DFT results

Q: What does PBEsol on r2SCAN+rVV10 geometries give for a free-standing (001) film of 6 cation layers cut from polar orthorhombic (Pca21) ZrO2 (polar axis c, with 1 × (O replaced by 2 F) on each face per 27 Å² cell, faces named by its polarization as cut) (remark: not checked against measurements; the film left that phase as it relaxed, and what it became depends on the search)?
A: The excess energy per surface area (mean of both faces, relative to the crystal and free HF and H2O at 0 K) is -0.191 J/m², the energy relative to the bulk monoclinic (P21/c) phase and free HF and H2O at 0 K is -0.7 meV per cation and the vacuum level at the polarization's positive face minus that at its negative face is 0.00 eV.

Q: What does one-shot HSE06 on r2SCAN+rVV10 orbitals and geometries give for an unsupported 8-cation-layer (011) slab cleaved from ferroelectric o-Hf0.5Zr0.5O2 (Pca21) (polar axis: c, cation order: alternating Hf/Zr planes, substitution: 2 F for one O, substitutions per face: 1 per 37 Å² cell, face labels: by as-cut polarization) (remark: not checked against measurements; the film left that phase as it relaxed, and what it became depends on the search)?
A: The excess energy per surface area (mean of both faces, relative to the crystal and free HF and H2O at 0 K) is 0.359 J/m² and the energy relative to the bulk monoclinic (P21/c) phase and free HF and H2O at 0 K is 171.0 meV per cation.

Q: What does LDA on r2SCAN+rVV10 geometries give for a freestanding HfO2 membrane with (112) faces and 8 cation layers, derived from the tetragonal P42/nmc polymorph (indexed with a = 3.6 Å, b = 3.6 Å, c = 5.2 Å, 3 × (O → 2 F) per 36 Å² surface cell on each side) (remark: not checked against measurements; the film left that phase as it relaxed, and what it became depends on the search)?
A: The excess energy per surface area (mean of both faces, relative to the crystal and free HF and H2O at 0 K) is -1.169 J/m², the energy relative to the bulk monoclinic (P21/c) phase and free HF and H2O at 0 K is -217.0 meV per cation, the energy change from the bare film (per O replaced by 2 F, taking up HF and giving off H2O, negative if favorable) is -2.331 eV and the magnitude of the difference between its faces' vacuum levels is 0.01 eV.